Computed values

Q: What does PBEsol give for Ca1 Ge4 Mg2 Sr1 Zn2 (space group No. 21)?
A: The mean distance from Ca to its 16 nearest neighbours is 3.413 Å.

Task: estimate the r2SCAN result for Au2 Ca1 Sr3 Zn6 (space group No. 6).
Answer: mean distance from Ca to its 16 nearest neighbours 3.410 Å and mean distance from Sr to its 16 nearest neighbours 3.474 Å

Task: estimate the r2SCAN result for Ca1 Ga4 Pd2 Si2 Sr1 (space group No. 5).
Answer: mean distance from Ca to its 16 nearest neighbours 3.300 Å and mean distance from Sr to its 16 nearest neighbours 3.311 Å